DFT results

Within rev-vdW-DF2, SnHg2Se2Te (space group No. 156) is found to have an average DOS within approximately ±0.2 eV of the Fermi level of 0.267 states/eV per atom. Within GGA-PBEsol, Sr2TaSnO6 (space group No. 123) (remark: doubtful) is found to have an average DOS within approximately ±0.2 eV of the Fermi level of 0.100 states/eV per atom. PrAu2Cd (space group No. 225) (biaxial ε∥ = +1.5%, (001) plane) was studied in GGA-PBEsol (remark: not the ground state), where its average DOS within approximately ±0.2 eV of the Fermi level equals 2.624 states/eV per atom, its average electron speed at the Fermi level equals 1.386 10⁵ m/s, its spin polarization near EF equals 75.38 %, its max. atomic spin moment ms equals 1.975 μ_B, its E_strain equals 0.256 meV/atom and its mean in-plane normal stress in the tension-positive convention equals 1.102 GPa. Within r²SCAN, Al2Re (space group No. 164) is found to have an average DOS within approximately ±0.2 eV of the Fermi level of 0.208 states/eV per atom and an average electron speed at the Fermi level of 8.633 10⁵ m/s. HfMoN2 (space group No. 164) (biaxial ε∥ = +0.8%, (10-10) plane) was studied in r²SCAN (remark: doubtful: the k-mesh, or the interpolation on it, may be too coarse), where its average DOS within approximately ±0.2 eV of the Fermi level equals 0.268 states/eV per atom and its average electron speed at the Fermi level equals 3.563 10⁵ m/s. Within GGA-PBEsol, WNbCN (space group P-6m2) (on the lattice of HfNbCN) is found to have an average DOS within approximately ±0.2 eV of the Fermi level of 0.498 states/eV per atom and an average electron speed at the Fermi level of 4.629 10⁵ m/s. Within revTPSS, IrPtSi2 (space group No. 11) (biaxial ε∥ = +0.75%, (001) plane) is found to have an average DOS within approximately ±0.2 eV of the Fermi level of 0.137 states/eV per atom. Within LDA (VWN), Ni2PdIn3 (space group No. 65) (biaxial ε∥ = +1%, (001) plane) is found to have an average DOS within approximately ±0.2 eV of the Fermi level of 0.522 states/eV per atom. hexagonal titanium diboride was studied in PW91, where its average DOS within approximately ±0.2 eV of the Fermi level equals 0.127 states/eV per atom. GeSiCSn (space group R3m) was studied in GGA-PBE, where its average DOS within approximately ±0.2 eV of the Fermi level equals 0.031 states/eV per atom. TaW5Mo2 (space group No. 6) (biaxial ε∥ = +2%, (010) plane) was studied in rev-vdW-DF2, where its average DOS within approximately ±0.2 eV of the Fermi level equals 0.436 states/eV per atom. Cu2AsBr (space group No. 160) was studied in GGA-PBEsol, where its average DOS within approximately ±0.2 eV of the Fermi level equals 0.344 states/eV per atom and its average electron speed at the Fermi level equals 5.052 10⁵ m/s. Within GGA-PBE, cobalt metastannate (space group No. 148) (remark: not the ground state; doubtful) is found to have an average DOS within approximately ±0.2 eV of the Fermi level of 0.060 states/eV per atom. Heusler MnNi2Ge (at 2.5 GPa) was studied in DFT-LDA, where its average DOS within approximately ±0.2 eV of the Fermi level equals 0.672 states/eV per atom, its average electron speed at the Fermi level equals 3.857 10⁵ m/s, its spin polarization near EF equals -25.78 % and its max. atomic spin moment ms equals 3.064 μ_B. Hf2GeSi3 (space group C2) was studied in r²SCAN, where its average DOS within approximately ±0.2 eV of the Fermi level equals 0.281 states/eV per atom. PdCoOS (space group No. 160) (biaxial ε∥ = -2%, (11-20) plane) was studied in LAK (remark: doubtful), where its average DOS within approximately ±0.2 eV of the Fermi level equals 0.163 states/eV per atom. Within r²SCAN, TiNbMo2 (space group Imm2) (-1.6% uniaxial strain along [100]) is found to have an average DOS within approximately ±0.2 eV of the Fermi level of 0.801 states/eV per atom, an average electron speed at the Fermi level of 4.472 10⁵ m/s, an E_strain of 3.276 meV/atom and an axial stress under uniaxial loading (tensile positive) of -3.962 GPa. Within WC, Sc2PI (space group No. 69) (at 3 GPa) is found to have an average DOS within approximately ±0.2 eV of the Fermi level of 0.608 states/eV per atom. ZrWN2 (space group No. 166) (at 10 GPa) was studied in rSCAN, where its average DOS within approximately ±0.2 eV of the Fermi level equals 0.430 states/eV per atom and its average electron speed at the Fermi level equals 6.335 10⁵ m/s. Within r²SCAN, PdNiSi2 (space group No. 26) is found to have an average DOS within approximately ±0.2 eV of the Fermi level of 0.262 states/eV per atom. Within r²SCAN, AgAu2Sn (space group Pmm2) (+3.6% uniaxial strain along [010], other dimensions held) is found to have an average DOS within approximately ±0.2 eV of the Fermi level of 0.287 states/eV per atom. Within WC, GdAu2 (space group No. 191) (at 3 GPa) is found to have an average DOS within approximately ±0.2 eV of the Fermi level of 0.850 states/eV per atom, a spin polarization near EF of -20.35 % and a max. atomic spin moment ms of 6.927 μ_B. Within GGA-PBE, AgZn (space group No. 221) (lattice fixed to that of AgCd) is found to have an average DOS within approximately ±0.2 eV of the Fermi level of 0.285 states/eV per atom and an average electron speed at the Fermi level of 13.53 10⁵ m/s. Within r²SCAN, tin triphosphide (space group No. 166) (at 2 GPa) is found to have an average DOS within approximately ±0.2 eV of the Fermi level of 0.215 states/eV per atom.